LDA gives CaRhO (space group #131) (in the unit cell of CaRhN) a density of states N(E) averaged over approximately E<sub>F</sub> ± 0.2 eV of 0.592 states/eV per atom. OFR2 gives TiW2NiSi4 (space group Pm) (+2.4% uniaxial strain along [010]) a density of states N(E) averaged over approximately E<sub>F</sub> ± 0.2 eV of 0.652 states/eV per atom.